First-principles data

harmonic transition-state theory on RPBE//rev-vdW-DF2 run on reaction Cu(hfac)(cod)* → Cu(hfac)* + cod* on Al-terminated θ-CuAl2(001) precovered with 13.7 H per nm², 1.83 nm² cell, cod: 1,5-cyclooctadiene, hfac: hexafluoroacetylacetonate (remark: the surface itself rearranges; the layer rearranges into a higher form than its reference, and a lower one may exist; an adsorbed state may be short-lived; it may split as it lands; the barrier may be too high, as the path starts above the reactants' lowest state; may include a further rebuilding of the surface; the path may rise further; only an estimate, as no saddle converged; may be too fast, as any rise to the separated fragments isn't counted; further bonds break past the saddle) finished: log10(kf/s⁻¹) at 200 °C = 1.6, log10(kf/s⁻¹) at 300 °C = 3.5, log10(kf/s⁻¹) at 400 °C = 4.9
HSE06 ΔSCF run on HfO2/SiO2 dielectric stack on the (001) surface of Si0.75Ge0.25 constrained in plane to the Si lattice constant, Si atom (bonded to 2 Si at 2.31 to 2.35 Å and 1 Ge at 2.40 Å; 2.4 Å from the defect's centre; 1.7 Å into the Si0.75Ge0.25 from the Si0.75Ge0.25/SiO2 interface at the channel's upper face) at a Si vacancy with added 3 H (charge -1; 3.2 Å into the Si0.75Ge0.25 from the Si0.75Ge0.25/SiO2 interface at the channel's upper face) in a stack (remark: atoms' shifts narrowly missed their lab check; one small model of the interface; the alloy is an ordered stand-in; the frozen core made Si's shifts 12% too large in test molecules) finished: Si 2p CLS vs. the mean BE in the defect-free Si0.75Ge0.25 interior = -1.48 eV
r2SCAN on HSE06 geometries run on beta-gallium oxide, aluminum on the gallium site adjacent to iron on the gallium site, charge +1, spin 2, on the Ga site with 6 O at a mean 2.00 Å and the Ga site with 6 O at a mean 2.00 Å, about C1 symmetry, nucleus: Al with 6 O at 1.87 to 1.99 Å, part of the defect, 3.07 Å from the atom with the most spin (remark: the ground state is unsure; the isotropic part lacks core polarization) finished: ²⁷Al isotropic hyperfine coupling constant = 1.54 MHz, axial part b of the aluminum-27 hyperfine interaction (A∥ = A_iso + 2b) = 0.77 MHz
r2SCAN+rVV10 run on Ru(0001), with a quarter layer of O in hcp hollows (2×2), band of the rock of CH3 bonded to N (mixed with the antisymmetric N-C stretch of CH3 bonded to N; the 3rd highest in wavenumber of 3 such; 2 modes per cell) at the reacting site after the step SiMe3(NMe2) → SiMe3* + NMe2*, 1.0 nm² cell (remark: such values missed their lab check in r2SCAN+rVV10; the product may have lower forms) finished: harmonic freq. (intensity-weighted avg.) = 1052 cm^-1, harmonic frequency with H replaced by D = 820 cm^-1
r2SCAN+rVV10 run on Sn_6 adsorbed on 4H-SiC(0001) precovered with 1 ML of H (one atop each topmost Si), lowest form found, unreacted with the surface (remark: this method missed its lab check) finished: per-atom dissociation energy of the supported cluster into isolated adatoms = 2.24 eV, adatom detachment energy (one atom, final state an isolated adatom) = 3.12 eV, energy released per atom on forming the adsorbed cluster from free gas-phase atoms (positive if exothermic) = 2.75 eV, ΔE of fission into supported clusters of size 4 and 2 = 4.00 eV, ΔE of fission into supported clusters of size 3 and 3 = 4.58 eV
ωB97M-V/C-PCM//B3LYP-D4 run on the aqueous cleavage of the Si-C bond of Si(OH)F2-CH3 (a cluster model of a low-k organosilicate) by HF, 3 further explicit waters, etchant at 1 mol/L, associative path (remark: this method missed its lab check) finished: ΔG of the product complex vs. separated reactants (25 °C) = -66.3 kJ/mol
HSE06 hybrid DFT run on hafnium oxide (space group #29), tantalum on the hafnium site, charge -1, spin 1, about C1 symmetry, nucleus: Ta with 7 O at 2.12 to 2.31 Å, part of the defect and with the most spin (remark: transition-metal guests' couplings missed their lab check; much of the isotropic part may be the PAW potential's error; the PAW potential made test molecules' isotropic parts too large; the electron may be partly the host's own; the orbital term is left out, and may be large; the isotropic part lacks core polarization; in a test radical the isotropic part was over 25% off the all-electron value) finished: ¹⁸¹Ta hyperfine matrix eigenvalue with the smallest absolute value = -429 MHz, ¹⁸¹Ta principal hyperfine constant of second-largest magnitude = -472 MHz, ¹⁸¹Ta hyperfine tensor principal value of largest magnitude = -483 MHz
r2SCAN+rVV10 run on non-crystalline ZnSnO3, reaction Sn-O + NH3 → Sn-NH2 + H-O of one molecule with one Sn-O bond, at one 1.96 Å bond picked for a low transition state, with the attacked Sn bonded to 5 O, and the leaving O to 1 Sn and 2 Zn at angles of 110° and 112° to the bond (remark: not checked against measurements; a learned potential made the glass; other bonds change too; the search is unsure in glasses with a metal; includes a lasting rearrangement of the glass) finished: reactant complex energy with respect to the isolated molecule and the empty glass = 0.46 eV
r2SCAN+rVV10//rev-vdW-DF2 run on CO adsorbed on Si-terminated tetragonal WSi2(112) precovered with 12.9 O per nm², 1.24 nm² cell (remark: the same calculation in rev-vdW-DF2 missed its lab check on clean surfaces; the surface itself rearranges; may include a further rebuilding of the surface) finished: adsorption energy ΔE_ads (exothermic negative) = -1.34 eV, change in adsorption energy relative to the clean surface (positive = weaker binding) = -0.51 eV
LAK with a full core hole on r2SCAN geometries run on amorphous In-Zn-O with In:Zn = 1:5, O atom (neighbours Zn at 2.07 Å (which has 3 O), Zn at 2.11 Å (5 O), Zn at 2.11 Å (4 O), Zn at 2.14 Å (4 O), In at 2.24 Å (6 O); 2.58 Å from the defect) at an O vacancy (charge 0; the missing O was bonded to 4 Zn; nearest metals Zn at 1.7 Å, Zn at 1.7 Å, Zn at 1.8 Å, Zn at 2.4 Å and Zn at 3.2 Å), 1 eV broadening, energy scale calibrated to ZnO's measured peak (remark: not checked against measurements; a learned potential made the glass) finished: O K-edge absorption cross section at the 1st of 2 peaks = 1.10 Mb, absolute height of the 2nd of 2 peaks in the oxygen K-edge absorption spectrum = 0.82 Mb
DD-RSH-CAM run on rhombohedral lanthanum aluminate, gallium on the lanthanum site (remark: r2SCAN misplaces the host's 4f levels; the carriers may be the host's own; a charge may not be stable; the host's gap may be too wide) finished: (+2/0) CTL above the VBM = 1.26 eV, (+2/0) CTL below the CBM = 5.16 eV
r2SCAN meta-GGA run on Zr segregant at the N-terminated Ru(0001)/TiN(111) coincidence interface, substituting for Ru 0.8 Å from the interface plane, one solute atom per 1.01 nm², matched at 16:13 surface cells, rotated by 13.9°, TiN strained by 0.3% and 0.3% (remark: not checked against measurements; an idealized interface, with no sites tried inside the TiN) finished: E_seg vs. substitutional solute in bulk Ru (E_seg < 0: segregation favored) = -2.77 eV
DFT (PBEsol) run on diffusion of the interstitial O in bulk C54 TiSi2 (remark: the same calculation in r2SCAN missed its lab check) finished: diffusion barrier = 0.36 eV
rev-vdW-DF2 run on α-cristobalite SiO2(101) surface with 4.9 single silanol groups per nm², band of the bend of OH bonded to Si (mixed with the Si-O stretch of OH bonded to Si; motion of the slab's own bonds; one mode per cell) at the reacting site before the step O-H* + GaMe3 → O-GaMe2* + CH4, 1.6 nm² cell (remark: such values missed their lab check in r2SCAN+rVV10) finished: ν̃_harm = 976 cm^-1
r2SCAN+rVV10 run on fluorinated α-Al2O3(0001) with 10.2 F/nm², reaction Al* + 3 F* + 2 PEt3(g) → Al vacancy + AlF3(PEt3)2(g) at a top Al atom (originally bonded to 3 F and 3 O), in a rebuilt form of the surface, 1.37 nm² cell (remark: not checked against measurements; the surface has many rebuilt forms, and lower ones may exist) finished: net reaction energy per atom removed = 2.33 eV
r2SCAN on HSE06 geometries run on cubic yttrium oxide, silicon on the yttrium site adjacent to zirconium on the yttrium site, charge +1, spin 1/2, on the Y site with 6 O at a mean 2.28 Å and the Y site with 6 O at a mean 2.28 Å, about C1 symmetry (remark: this charge is never the stable one) finished: N↑ − N↓ summed over all O atoms = 0.34 electrons, N↑ − N↓ summed over all Si atoms = 0.01 electrons, N↑ − N↓ summed over all Y atoms = 0.21 electrons, N↑ − N↓ summed over all Zr atoms = 0.44 electrons
LAK on r2SCAN geometries run on amorphous InGaZnO_x (In/Ga/Zn molar ratio 1/1/4), O atom (bonded to 2 In and 2 Zn; 3.67 Å from the defect) at an O vacancy with one H 3.6 Å away (charge -1; as H on metal; the missing O was bonded to 2 In and 2 Zn; the metals nearest to the vacant site are In at 1.8 Å, In at 2.1 Å, Zn at 2.3 Å, Zn at 2.4 Å and In at 3.5 Å) (remark: such values missed their lab check; a learned potential made the glass; it may ionize in a larger cell; metals trap two of the electrons, and in HSE06 such forms are almost never as stable as charge +1) finished: ¹⁷O QCC (C_Q) = 3.19 MHz
one-shot HSE06 on r2SCAN+rVV10 orbitals and geometries run on a free-standing (100) film of 6 cation layers cut from polar orthorhombic (Pca21) ZrO2, polar axis c, 1×2 cell, bare, doped with 2 Sc for Zr and 1 O vacancy per 51 Å² cell, dopants in the outermost cation layer (remark: not checked against measurements; the doped film is only metastable; the k-mesh can miss a band edge) finished: ionisation potential of the dopant-side surface = 8.08 eV, ionization energy at the surface far from the dopants = 8.35 eV, electron affinity of the surface near the dopants = 2.85 eV, E_vac − E_CBM at the far surface = 3.12 eV, theoretical band-gap energy (counting any surface states) = 5.22 eV
HSE06 hybrid DFT run on interstitial hydrogen near the interface between amorphous La2O3 and the underlying amorphous SiO2, 1.6 Å into the amorphous La2O3 from interface 2, bonded to 1 La + 1 O at charge +1, bonded to 4 La at charge -1, Fermi level at the VBM of amorphous La2O3, against H2 molecules (remark: one site in one model; not checked against measurements) finished: ΔEf, charge state +1 = -3.39 eV
RPBE//rev-vdW-DF2 run on CH3CHCH* → CH2CHCH* + H* on Rh(100) (remark: not checked against measurements) finished: ΔEr (each adsorbed species calculated separately) = -0.15 eV
PBE0-D3(BJ)//ωB97X-D3(BJ) run on gas-phase silylation reaction RuCl4 + SiH2Cl2 → Ru(SiHCl2)Cl3 + HCl (remark: not checked against measurements; a ground state's spin is unsure) finished: molar reaction enthalpy ΔrH at T = 298 K = -56.2 kJ/mol
HSE06 ΔSCF on r2SCAN+rVV10 geometries run on OH-terminated m-ZrO2(-111) (4.5 bridging OH nm⁻²), surface Zr atom (bonded to 6 O, and to C of the adsorbate; 1.6 Å below the adsorbate-free surface's top heavy atom) beside intact adsorbed hexafluorobutadiene, coverage 0.75 per nm² (remark: its lab check passed, but had no case like this; its calibration, in a metal, may not carry over; less sure for a transition metal in a compound) finished: Zr 3d5/2 core-level binding energy (CLBE, from the surface's pre-adsorption vacuum level, aligned to one measured peak) = 185.65 eV
HISS run on Hf on Al's site near the interface of amorphous HfO2 on amorphous Al2O3, 1.1 Å into the amorphous Al2O3 from interface 1, at a site bonded to 5 O (remark: one site in one model; not converged with the cell's size; the same calculation in HSE06 missed its lab check) finished: spacing of the (q/q−1) and (q+1/q) charge transition levels, U_eff = ε(q/q−1) − ε(q+1/q), at q = 0 = -0.57 eV
ωB97M-V/SMD//B3LYP-D4 run on the aqueous cleavage of the Si-O bond of SiF3-OGa(OH)2(H2O) (a cluster model of a silicate of Ga) by H3PO4, 3 further explicit waters, etchant at 1 mol/L, associative path (remark: this method missed its lab check; includes the metal's uptake of water; the metal may hold too few waters; forms with a further bridge, which can be much lower, were left out) finished: relative electronic energy of intermediate 3 (adduct, separated reactants as zero) = -109.5 kJ/mol, fourth transition-state electronic energy relative to separated reactants (2×H transfer) = -99.9 kJ/mol, IM4 adduct electronic energy relative to the sum of the isolated reactant energies = -113.3 kJ/mol, Eel(TS5, Si–O cleavage) − Eel(separated reactants) = -68.0 kJ/mol, electronic energy of the post-reactive complex measured from the reactants at infinite separation = -100.3 kJ/mol